Calculated properties

VZrPt2S8 [P3m1] was studied in PBEsol+DMFT, where its max. long-lived d moment (PM state) equals 1.107 μB, its largest instantaneous d-shell magnetic moment equals 1.985 μB and its quasiparticle mass enhancement 1/Z equals 1.906.
tetragonal Sc₄TiCd₅ [P4/mmm, no. 123] was studied in PBEsol+DMFT, where its max. long-lived d moment (PM state) equals 0.799 μB, its largest instantaneous d-shell magnetic moment equals 1.911 μB and its quasiparticle mass enhancement 1/Z equals 1.219.